Simulation summary

clean Ir(111) surface, W atom (in Cl4W; bonded to 4 Cl, and to 2 Ir of the surface) of the adsorbed product of the step WCl5 → WCl4* + Cl*, areal coverage of 0.98 per square nanometer | PBEsol ΔSCF on r2SCAN+rVV10 geometries (remark: not checked against measurements; the product may have lower forms; about the mean of a spin-split line; less sure for a transition metal in a compound) | work-function-corrected W 4f7/2 binding energy shift vs. W with 6 bonded F neighbours in WF$_{6}$ vapour (Φ of the adsorbate-free surface added) -7.15 eV
a-InGaZnO (In:Ga:Zn = 4:1:1), O atom (bonded to 1 In, 1 Ga and 2 Zn; 3.88 Å from the defect) at interstitial H (charge -1; as H on metal; nearest metals In at 1.8 Å, Zn at 2.0 Å, In at 2.6 Å, Ga at 3.0 Å and Ga at 3.2 Å) | HSE06 on r2SCAN geometries (remark: such values missed their lab check; a learned potential made the glass; usually not the lowest form at this charge) | C_Q(¹⁷O) 2.55 MHz
monoclinic HfO$_{2}$(-111) hydroxylated to 2.3 terminal OH/nm² and 2.3 bridging OH/nm², reaction O-H* + O-SiH2(NEt2)* → (O)2SiH2* + HNEt2 (later ligand exchange; following O-H* + SiH2(NEt2)2 → O-SiH2(NEt2)* + HNEt2; the grafted Si is bonded to one O of the surface), 1.31 nm² supercell | r2SCAN+rVV10 (remark: other bonds change too) | newly formed Si–O bond distance in the final state 1.67 angstrom
bare β-Si3N4(10-10), recoil ejection of Si from the surface, PKA: Si with 3 Si–N bonds to the surface, depth from topmost atom: 0.08 Å, direction: outward normal, cell: 1.32 nm², temperature: 0 K | r²SCAN (remark: on a coarse k-mesh that may miss the band edges) | calculated E$_{g}$ (slab, before recoil) 1.90 eV
amorphous indium gallium oxide with an atomic In:Ga ratio of 2:1, Ga atom (bonded to 4 O at 1.84 to 1.88 Å), quenched sample no. 7, free of defects | r²SCAN (remark: such values missed their lab check; a learned potential made the glass) | ⁷¹Ga NMR quadrupolar coupling parameter C_Q 29.4 MHz | asymmetry parameter of the nuclear quadrupole interaction 0.15
crystalline InGaZnO$_{4}$ (R3m) at a substitutional V doping level of 1.4×10²¹/cm³ (Ga-site fraction 11.1%), crystal with separate Ga and Zn layers, neutral dopants in a periodic supercell, undoped r2SCAN lattice parameters, C$_{s}$ site symmetry, without SOC | LAK on r2SCAN geometries (remark: not checked against measurements; another form is close in energy, and other methods may prefer it) | calculated average majority-spin V d-level energy in the gap above the valence-band edge 1.84 eV | calculated lower band edge of the majority-channel V d gap level with respect to the VBM 1.82 eV | calculated top of the majority-spin-channel V d defect band in the gap, referenced to the VBM 1.85 eV | occupancy of the majority-spin V d-like gap state 100 % | share on V of the majority-spin V d level in the gap 81 %
c-In$_{2}$O$_{3}$, F–Mo defect pair ($\mathrm{F_{i}}$–$\mathrm{Mo_{In}}$), charge +1, spin 1/2, on the In site with 6 O at a mean 2.19 Å, about C1 symmetry, nucleus: O with 1 Mo at 1.94 Å and 3 In at 2.27 to 2.31 Å, 1.94 Å from the atom with the most spin | HSE | oxygen-17 hyperfine interaction tensor eigenvalue closest to zero 5.24 MHz | principal component of A(¹⁷O) with the second-largest magnitude 7.96 MHz | largest-magnitude principal value of the ¹⁷O hyperfine tensor -16.6 MHz | core-polarization contribution to the ¹⁷O isotropic hyperfine coupling constant 3.60 MHz
amorphous In-Ga-Zn oxide (In:Ga:Zn = 1:4:1), O atom (bonded to 1 In and 2 Ga at 1.86 to 2.12 Å), defect-free, quenched sample 8 | r²SCAN (remark: such values missed their lab check; a learned potential made the glass) | C_Q(¹⁷O) 6.35 MHz | asymmetry parameter of the nuclear quadrupole interaction 0.78
wurtzite CdS, K interstitial | DD-RSH-CAM + a hydrogenic model with r2SCAN's band mass (remark: a lower state may be missing; this method missed its lab check) | transition level ε(+1/0) measured from the VBM 2.78 eV | transition level ε(+1/0) measured down from the CBM 0.03 eV
alpha-quartz SiO$_{2}$, Sn–Mg defect pair ($\mathrm{Sn_{Si}}$–$\mathrm{Mg_{Si}}$), charge -1, spin 1/2, about C1 symmetry, nucleus: Sn with 4 O at 1.90 to 1.93 Å, part of the defect, 1.93 Å from the atom with the most spin | HSE (remark: HSE06, which gave the structure, may spread the hole too far) | atomic spin population (Voronoi partitioning) -0.007 electrons | integrated s spin density inside the atomic PAW sphere -0.010 electrons | PAW-sphere p spin population of the atom -0.009 electrons | integrated d spin density inside the atomic PAW sphere 0.010 electrons | N$_{f}$↑ − N$_{f}$↓ in the atom's PAW sphere 0.004 electrons
beta-Ga$_{2}$O$_{3}$, vacancy–C defect pair ($\mathrm{V_{O}}$–$\mathrm{C_{O}}$), charge -1, spin 1/2, on the O site with 3 Ga at a mean 1.91 Å and the O site with 4 Ga at a mean 2.01 Å, about Cs symmetry, nucleus: O with 3 Ga at 1.83 to 1.93 Å, 1.86 Å from the atom with the most spin, mean of 2 alike | PBEsol on HSE06 geometries (remark: this charge is never the stable one) | isotropic hyperfine interaction with the oxygen-17 nucleus -52.8 MHz | anisotropic part b of the ¹⁷O hyperfine interaction (A∥ = a$_{iso}$ + 2b) -10.5 MHz | ¹⁷O quadrupolar coupling constant C$_{Q}$ 6.55 MHz | atomic spin population (Voronoi partitioning) 0.068 electrons
FE PbTiO$_{3}$ (tetragonal, P4mm, (001) orientation) between the Ru-terminated faces of two RuAl(001) electrodes shorted together, 16 cation planes, TiO$_{2}$/PbO terminated (bottom/top), CsCl-type RuAl electrodes strained to the film, abrupt monodomain model, P pointing toward the top interface | spin-polarized r2SCAN+rVV10 on geometries relaxed without spin (remark: the same calculation in HSE06 missed its lab check; the electrode is strained by up to 8.0%) | Φ$_{n}$ (P pointing away from the interface) 0.80 eV | electron injection barrier at the electrode to which the polarization points 0.54 eV | hole Schottky barrier height with polarization pointing away from the interface 1.23 eV | hole injection barrier at the electrode to which the polarization points 1.49 eV
cleavage of CHCHCHCCH adsorbed on NiSi(010) into CHCHCCH and CH surface species | non-spin-polarized r2SCAN+rVV10//rev-vdW-DF2 (remark: the same calculation in rev-vdW-DF2 missed its lab check; these minima needn't be the lowest) | forward reaction barrier relative to the local minimum directly before the TS 0.771 eV | barrier of the reverse reaction from the nearest minimum on the product side of the transition state 0.835 eV
amorphous InGaZnO$_{4}$, O atom (of those within 4 Å) whose 1s level changes most at an O vacancy (charge +2) | r2SCAN with a full core hole (remark: such values missed their lab check; a learned potential made the glass; some sites include a lasting rearrangement of the glass) | mean O K-edge center-of-mass shift with respect to the defect-free structure at the same site, 11 sites bonded to 1 In, 1 Ga and 2 Zn -0.13 eV
isolated-molecule (gas-phase) reaction Ti(CH$_{3}$CH(CH$_{3}$)O)4 + HCl → Ti(CH$_{3}$CH(CH$_{3}$)O)3Cl + CH$_{3}$CH(CH$_{3}$)OH | transition-state theory with Eckart tunneling on PW6B95-D3(BJ)//ωB97X-D3(BJ) (remark: the same calculation in ωB97M-V missed its lab check on rates; overstated, as the saddle lies below the reactants) | log10 of the bimolecular rate constant in cm³/(molecule·s) at 100 °C (high-pressure limit) -10.6 | log10 of the bimolecular rate constant in cm³/(molecule·s) at 200 °C (high-pressure limit) -11.3 | log10 of the bimolecular rate constant in cm³/(molecule·s) at 300 °C (high-pressure limit) -11.7 | log10 of the bimolecular rate constant in cm³/(molecule·s) at 400 °C (high-pressure limit) -12.0
SiHCl$_{3}$ adsorbed on silicon-terminated PtSi(011) (lattice axes b < a < c) with a precoverage of 15.8 Si per nm², surface cell area 1.58 nm² | RPBE//rev-vdW-DF2 (remark: the same calculation in rev-vdW-DF2 missed its lab check on clean surfaces; the search may have missed a lower arrangement of the layer) | surface binding energy of the adsorbate, E$_{b}$ (negative if bound) 0.24 eV | coverage-induced change in adsorption energy from the clean surface (positive if weaker) 0.02 eV